First-principles data

PET-MAD-S 1.6 (machine-learned potential) run on MgHg3Zn2S6 in P3m1 finished: minimum optical phonon frequency ω_min at the Γ point (imaginary modes negative) = 19.15 cm^-1
MACE-MPA-0 (machine-learned potential) run on hafnium zirconium niobium oxide (Hf₂ZrNbO₈) in Cmmm finished: minimum optical phonon frequency ω_min at the Γ point (imaginary modes negative) = 70.06 cm^-1
MACE-MPA-0 (machine-learned potential) run on barium strontium zirconium oxide (BaSrZr₂O₆) in Pmm2 finished: minimum optical phonon frequency ω_min at the Γ point (imaginary modes negative) = -90.83 cm^-1
PET-OMat-S (machine-learned potential) run on TaSiGe2 in P-4m2 finished: minimum optical phonon frequency ω_min at the Γ point (imaginary modes negative) = 45.41 cm^-1
PET-OMat-S (machine-learned potential) run on VNa₃Sb₂Cl₂ in Fmm2 finished: minimum optical phonon frequency ω_min at the Γ point (imaginary modes negative) = -63.98 cm^-1
PET-OMat-S (machine-learned potential) run on ruthenium platinum nickel germanide (RuPt₂NiGe₄) in Pm finished: minimum optical phonon frequency ω_min at the Γ point (imaginary modes negative) = 67.97 cm^-1
DFT-PBE run on magnesium cadmium sulfide (MgCdS₂) in P3m1, +0.5% axial strain in the [11̄00] direction finished: minimum optical phonon frequency ω_min at the Γ point (imaginary modes negative) = 64.52 cm^-1, relative permittivity εr (electronic contribution, averaged over directions) = 4.897, mean long-wavelength refractive index = 2.213
MACE-MPA-0 (machine-learned potential) run on hafnium tantalum carbide (HfTa₂C₃) in I4/mmm finished: minimum optical phonon frequency ω_min at the Γ point (imaginary modes negative) = 125.6 cm^-1